Simulation summary

With DFT (PBEsol), we obtain for NiAs-type AuSn (r2SCAN-optimized geometry) a ballistic conductance per unit area across the (0001) plane of 0.674 ×10¹⁵ S/m², a ballistic conductance per unit area across the (101̄0) plane of 0.703 ×10¹⁵ S/m², a ballistic conductance per unit area across the (112̄0) plane of 0.716 ×10¹⁵ S/m² and a ballistic conductance per unit area across the (101̄1) plane of 0.674 ×10¹⁵ S/m².
Calculations on YPtSi (#62) (r²SCAN geometry, b < a < c setting) with DFT (PBEsol) yield a ballistic conductance per unit area across the (111) plane of 0.519 ×10¹⁵ S/m².
With LAK, we obtain for MnP-type RhSi (r²SCAN geometry, b < a < c setting) a ballistic conductance per unit area across the (001) plane of 0.241 ×10¹⁵ S/m², a ballistic conductance per unit area across the (100) plane of 0.116 ×10¹⁵ S/m², a ballistic conductance per unit area across the (010) plane of 0.361 ×10¹⁵ S/m², a ballistic conductance per unit area across the (110) plane of 0.319 ×10¹⁵ S/m², a ballistic conductance per unit area across the (101) plane of 0.179 ×10¹⁵ S/m² and a ballistic conductance per unit area across the (011) plane of 0.344 ×10¹⁵ S/m².
Calculations on ZrIr3B4 (P63/m) (r2SCAN structure) with DFT (PBEsol) yield a ballistic conductance per unit area across the (0001) plane of 0.551 ×10¹⁵ S/m², a ballistic conductance per unit area across the (101̄0) plane of 0.292 ×10¹⁵ S/m², a ballistic conductance per unit area across the (112̄0) plane of 0.293 ×10¹⁵ S/m² and a ballistic conductance per unit area across the (101̄1) plane of 0.507 ×10¹⁵ S/m².
With DFT (PBEsol), we obtain for Y₃Tl₅ (#63) (r²SCAN geometry, b < a < c setting) a ballistic conductance per unit area across the (001) plane of 0.322 ×10¹⁵ S/m², a ballistic conductance per unit area across the (100) plane of 0.337 ×10¹⁵ S/m², a ballistic conductance per unit area across the (010) plane of 0.295 ×10¹⁵ S/m², a ballistic conductance per unit area across the (110) plane of 0.317 ×10¹⁵ S/m², a ballistic conductance per unit area across the (101) plane of 0.316 ×10¹⁵ S/m² and a ballistic conductance per unit area across the (011) plane of 0.314 ×10¹⁵ S/m².
Calculations on HfReSi (#189) (r2SCAN-optimized geometry) with DFT (r2SCAN) yield a ballistic conductance per unit area across the (0001) plane of 0.291 ×10¹⁵ S/m², a ballistic conductance per unit area across the (101̄0) plane of 0.140 ×10¹⁵ S/m², a ballistic conductance per unit area across the (112̄0) plane of 0.146 ×10¹⁵ S/m² and a ballistic conductance per unit area across the (101̄1) plane of 0.271 ×10¹⁵ S/m².
With LAK, we obtain for CsCl-type RuSi (#221) (remark: not checked against measurements) a ballistic conductance per unit area across the (001) plane of 0.433 ×10¹⁵ S/m², a ballistic conductance per unit area across the (110) plane of 0.431 ×10¹⁵ S/m², a ballistic conductance per unit area across the (111) plane of 0.436 ×10¹⁵ S/m² and a ⟨G/A⟩ in the ballistic limit, averaged over all plane normals of 0.433 ×10¹⁵ S/m².
Calculations on Ta₃Be₂ (#127) (r2SCAN-optimized geometry) with r2SCAN + spin-orbit coupling yield a ballistic conductance per unit area across the (001) plane of 0.940 ×10¹⁵ S/m², a ballistic conductance per unit area across the (100) plane of 0.672 ×10¹⁵ S/m², a ballistic conductance per unit area across the (110) plane of 0.638 ×10¹⁵ S/m², a ballistic conductance per unit area across the (101) plane of 0.912 ×10¹⁵ S/m² and a ballistic conductance per unit area across the (111) plane of 0.873 ×10¹⁵ S/m².